hybrid DFT (HSE06) predicts that a single titanium atom adsorbed on a suspended InSe monolayer (remark: such values missed their lab check) has a (2+/+) defect level above the top of the valence band of 0.60 eV, a (2+/+) defect level below the bottom of the conduction band of 1.67 eV, a charge-state transition energy E(+2/+1) on the absolute vacuum scale of -5.84 eV, a (+/0) defect level above the top of the valence band of 1.47 eV, a (+/0) defect level below the bottom of the conduction band of 0.79 eV and a charge-state transition energy E(+1/0) on the absolute vacuum scale of -4.96 eV.
hybrid DFT (HSE06) predicts that a P dopant on a Zn site in zinc blende ZnTe (remark: spin-orbit coupling matters here, and is left out; a charge may not be stable) has a (-/2-) defect level above the top of the valence band of 1.85 eV, a (-/2-) defect level below the bottom of the conduction band of 0.47 eV, a (2-/3-) defect level above the top of the valence band of 1.96 eV and a (2-/3-) defect level below the bottom of the conduction band of 0.36 eV.
DFT (r2SCAN) gives an extra Co atom in amorphous Al2O3 (mean over cells' lowest sites) (remark: not checked against measurements; a learned potential made the glass) a (2+/+) defect level above the top of the valence band of 2.52 eV and a (+/-) defect level above the top of the valence band of 3.62 eV.
rev-vdW-DF2 predicts that carbon occupying one sulfur site in a single layer of 2H-MoS$_2$ in vacuum with both in-plane lattice constants expanded by 2% (remark: such values missed their lab check) has a (0/-) defect level above the top of the valence band of 1.23 eV, a (0/-) defect level below the bottom of the conduction band of 0.08 eV and a charge-state transition energy E(0/-1) on the absolute vacuum scale of -4.83 eV.
hybrid DFT (HSE06) gives a Sb dopant on a Sc site in ordered Sc$_{0.125}$Al$_{0.875}$N (space group Cm) (alloy with ordered site occupancies) (remark: a charge may not be stable; the host's gap may be too narrow) a (0/-) defect level above the top of the valence band of 4.85 eV, a (0/-) defect level below the bottom of the conduction band of 0.52 eV, a (-/2-) defect level above the top of the valence band of 5.02 eV and a (-/2-) defect level below the bottom of the conduction band of 0.35 eV.
hybrid DFT (HSE06) gives a N dopant on an O site adjacent to H in an interstitial position in monoclinic zirconia (space group P2$_1$/c) (most stable geometry for each charge state) (remark: not checked against measurements) a (2+/0) defect level above the top of the valence band of 1.76 eV, a ∂(ε(+2/0) − E$_{VBM}$)/∂P of -7 meV/GPa and a shift per unit pressure of the (+2/0) trap depth measured from the conduction band edge, E$_C$ − E$_T$ of 3 meV/GPa.
hybrid DFT (HSE06) gives Mg on Sn's site in rutile SnO2 (space group P42/mnm) (in its lowest form at each charge) (remark: not checked against measurements) a (0/-) defect level above the top of the valence band of 0.94 eV, a ∂(ε(0/-1) − E$_{VBM}$)/∂P of -3 meV/GPa and a shift per unit pressure of the (0/-1) trap depth measured from the conduction band edge, E$_C$ − E$_T$ of 58 meV/GPa.
r²SCAN+rVV10 gives Sb_S defect in a free-standing 1T-SnS$_2$ monolayer (remark: the same atoms are lower as another defect; such values missed their lab check) a (2+/+) defect level above the top of the valence band of 0.06 eV, a (2+/+) defect level below the bottom of the conduction band of 1.90 eV, a charge-state transition energy E(+2/+1) on the absolute vacuum scale of -7.06 eV, a (+/0) defect level above the top of the valence band of 0.85 eV, a (+/0) defect level below the bottom of the conduction band of 1.10 eV and a charge-state transition energy E(+1/0) on the absolute vacuum scale of -6.26 eV.
hybrid DFT (HSE06) gives H on N's site in wurtzite GaN (space group P63mc) (remark: the host's gap may be too narrow) a (2+/0) defect level above the top of the valence band of 2.28 eV and a (2+/0) defect level below the bottom of the conduction band of 0.93 eV.
DFT (r2SCAN) gives a-InGaZnO (In:Ga:Zn = 3:1:2) with one O atom replaced by N (on the oxygen site formerly bound to gallium at 1.85 Å, zinc at 2.02 and 2.05 Å and indium at 2.11 Å) (remark: a learned potential made the glass; not checked against measurements, and a related check on crystals missed; one site in one model; includes a lasting rearrangement of the glass) a (+/-) defect level above the top of the valence band of 0.82 eV.
PBEsol on r²SCAN geometries gives Cu_i in amorphous SiO$_2$ (lowest-energy site per supercell, averaged over supercells) (remark: not checked against measurements; a learned potential made the glass; inside a band) a (2+/+) defect level above the top of the valence band of -0.13 eV.
DD-RSH-CAM predicts that Fe on W's site in 2H-WS2 (space group P63/mmc) (remark: less sure for a partly filled d or f shell; a charge may not be stable; this method missed its lab check) has a (2-/4-) defect level above the top of the valence band of 1.48 eV and a (2-/4-) defect level below the bottom of the conduction band of 0.14 eV.
DD-RSH-CAM predicts that B in an interstitial position in 2H-tungsten diselenide (remark: a lower state may be missing; a charge may not be stable; this method missed its lab check) has a (+/0) defect level above the top of the valence band of 0.58 eV, a (+/0) defect level below the bottom of the conduction band of 0.93 eV, a (0/-) defect level above the top of the valence band of 0.80 eV and a (0/-) defect level below the bottom of the conduction band of 0.71 eV.
DD-RSH-CAM gives interstitial W in InAl7N8 (space group Cm) (an ordered alloy) (remark: a lower state may be missing; spin-orbit coupling matters here, and is left out; less sure for a partly filled d or f shell; an unsure finite-size correction; this method missed its lab check) a (6+/4+) defect level above the top of the valence band of 0.68 eV and a (6+/4+) defect level below the bottom of the conduction band of 4.54 eV.
DD-r²SCAN predicts that an Ag dopant on a Si site in 4H-silicon carbide (Si(h) site, total magnetization 3 μ_B (q = 0) and 2 μ_B (q = -1)) (remark: the spin is unsure) has a (0/-) defect level above the top of the valence band of 1.66 eV and a (0/-) defect level below the bottom of the conduction band of 1.84 eV.
r²SCAN+rVV10 gives O$_2$_Se in free-standing monolayer 1T-HfSe$_2$ (remark: depends on the cell's size; the same atoms are lower as another defect; one charge is never the lowest in HSE06 (negative U); such values missed their lab check) a (0/-) defect level above the top of the valence band of 0.54 eV, a (0/-) defect level below the bottom of the conduction band of 0.41 eV and a charge-state transition energy E(0/-1) on the absolute vacuum scale of -5.36 eV.
DD-r²SCAN predicts that a substitutional Pd dopant in diamond cubic silicon (net magnetization 1 μB (q = +1), 0 μB (q = 0)) (remark: the spin is unsure) has a (+/0) defect level above the top of the valence band of 0.35 eV and a (+/0) defect level below the bottom of the conduction band of 0.80 eV. In experiments on Si (Fd-3m), the defect level above the valence band is 0.3 eV (for Pd, donor, substitutional) and the defect level above the valence band is 0.31 eV (single crystal, for Pd, donor, substitutional, DLTS).
G0W0@r²SCAN + r²SCAN relaxation energies predicts that Pd in an interstitial position in wurtzite aluminum nitride (space group P6$_3$mc) (remark: a lower state may be missing; less sure for a partly filled d or f shell; the host's gap may be too narrow; not converged with the cell's size; not checked against measurements) has a (+/0) defect level above the top of the valence band of 2.08 eV.
dielectric-dependent range-separated hybrid r²SCAN gives an adatom of Ti on free-standing puckered monolayer GeS (remark: the same atoms are lower as another defect; such values missed their lab check) a (0/-) defect level above the top of the valence band of 3.00 eV, a (0/-) defect level below the bottom of the conduction band of 0.46 eV and a charge-state transition energy E(0/-1) on the absolute vacuum scale of -3.15 eV.
DD-RSH-CAM predicts that interstitial Mo in HfSiO4 (space group I41/amd) (remark: a lower state may be missing; less sure for a partly filled d or f shell; an unsure finite-size correction; this method missed its lab check) has a (6+/5+) defect level above the top of the valence band of 1.38 eV and a (6+/5+) defect level below the bottom of the conduction band of 7.48 eV.
r²SCAN with HSE06 band edges + a polaron self-interaction correction gives Sc on Si's site in beta-Si3N4 (space group P63/m) (remark: less sure for a partly filled d or f shell; the host's gap may be too narrow; this method missed its lab check) a (0/-) defect level above the top of the valence band of 0.95 eV and a (0/-) defect level below the bottom of the conduction band of 4.82 eV.
DD-RSH-CAM + a hydrogenic model with r²SCAN's band mass predicts that N on Te's site in rhombohedral Sb2Te3 (space group R-3m) (on the 6c site with 3 Sb neighbours at a mean 3.00 Å) (remark: an unsure finite-size correction; spin-orbit coupling matters here, and is left out; this method missed its lab check) has a (0/-) defect level above the top of the valence band of 0.00 eV and a (0/-) defect level below the bottom of the conduction band of 0.28 eV.
DFT (r2SCAN) gives interstitial Au in alpha-Al2O3 (space group R-3c) (net spin 1 μB at charge +2 and 0 μB at charge +1) (remark: the same atoms are lower as another defect; it has rearranged away from the named sites; this method missed its lab check) a (2+/+) defect level above the top of the valence band of 2.20 eV and a (2+/+) defect level below the bottom of the conduction band of 4.95 eV.
DFT (r2SCAN) predicts that a P dopant on a Ga site in zinc blende gallium arsenide (space group F-43m) (most stable geometry for each charge state) (remark: the same atoms are lower as another defect) has a (+/0) defect level above the top of the valence band of 0.75 eV, a ∂(ε(+1/0) − E$_{VBM}$)/∂P of -21 meV/GPa and a shift per unit pressure of the (+1/0) trap depth measured from the conduction band edge, E$_C$ − E$_T$ of 132 meV/GPa.
hybrid DFT (HSE06) predicts that a Hf dopant on an Al site in Al$_7$BN$_8$ (space group Cm) (ordered-alloy cell, site 4b, N coordination number 4, mean interatomic distance to these N atoms 1.90 Å) (remark: spin-orbit coupling matters here, and is left out; less sure for a partly filled d or f shell; a charge may not be stable; the carriers may be the host's own; the host's gap may be too narrow; this method missed its lab check) has a (-/3-) defect level above the top of the valence band of 5.00 eV and a (-/3-) defect level below the bottom of the conduction band of 0.06 eV.
dielectric-dependent range-separated hybrid r²SCAN predicts that Ga_Sn defect in a free-standing 1T-SnSe$_2$ monolayer (remark: one charge is never the lowest in HSE06 (negative U); such values missed their lab check) has a (+/0) defect level above the top of the valence band of 1.33 eV, a (+/0) defect level below the bottom of the conduction band of 1.03 eV, a charge-state transition energy E(+1/0) on the absolute vacuum scale of -5.71 eV, a (0/-) defect level above the top of the valence band of 0.95 eV, a (0/-) defect level below the bottom of the conduction band of 1.41 eV and a charge-state transition energy E(0/-1) on the absolute vacuum scale of -6.10 eV.
DD-r²SCAN gives a Na dopant on a Hf site in monoclinic hafnium oxide (net magnetization 2 μB (q = +1), 1 μB (q = 0)) (remark: the same atoms are lower as another defect) a (+/0) defect level above the top of the valence band of 1.07 eV and a (+/0) defect level below the bottom of the conduction band of 5.51 eV.
DD-r²SCAN gives a N dopant on a P site adjacent to an In vacancy in ZB indium phosphide (most stable geometry for each charge state) a (2-/3-) defect level above the top of the valence band of 0.92 eV, a ∂(ε(-2/-3) − E$_{VBM}$)/∂P of -22 meV/GPa and a shift per unit pressure of the (-2/-3) trap depth measured from the conduction band edge, E$_C$ − E$_T$ of 110 meV/GPa.
hybrid DFT (HSE06) gives Co substituting for Mo in free-standing monolayer 2H-MoTe$_2$ (remark: such values missed their lab check) a (2+/+) defect level above the top of the valence band of -0.52 eV, a (2+/+) defect level below the bottom of the conduction band of 2.09 eV, a charge-state transition energy E(+2/+1) on the absolute vacuum scale of -5.74 eV, a (+/0) defect level above the top of the valence band of 0.29 eV, a (+/0) defect level below the bottom of the conduction band of 1.28 eV and a charge-state transition energy E(+1/0) on the absolute vacuum scale of -4.92 eV.
r²SCAN with HSE06 band edges + a polaron self-interaction correction predicts that Cl in an interstitial position in bixbyite yttrium oxide (remark: a lower state may be missing; the guest may have taken a host atom's site; a charge may not be stable; the host's gap may be too narrow; the carriers probably lie mostly on the host's atoms) has a (0/-) defect level above the top of the valence band of 1.68 eV and a (0/-) defect level below the bottom of the conduction band of 3.97 eV.
r²SCAN+rVV10 on r²SCAN geometries gives an extra Be atom in hydrogenated amorphous silicon carbonitride (SiCN:H) with 39% H (mean over cells' lowest sites) (remark: not checked against measurements; the glass is a bond-switching model) a (2+/0) defect level above the top of the valence band of 0.91 eV.
PBEsol on r²SCAN geometries predicts that an interstitial Ru atom in amorphous hydrogenated silicon carbonitride, a-SiCN:H, containing 21 at.% H (lowest-energy site per supercell, averaged over supercells) (remark: not checked against measurements; the glass is a bond-switching model; the guest binds to a flaw of the glass in some cells; this method may prefer other sites) has a (0/-) defect level above the top of the valence band of 1.95 eV.